Calculated properties

We ran GGA-PBEsol on Ag on Ir's site at the 1/2⟨110⟩ edge dislocation in Ir [Fm-3m] (Burgers vector 1/2⟨110⟩, line along ⟨112⟩, glide plane (111), one defect per 9.4 Å of line) and found that its distance between Ag and its closest neighboring atom in the bulk is 2.74 Å and its Löwdin charge of Ag in the bulk is 0.51 e.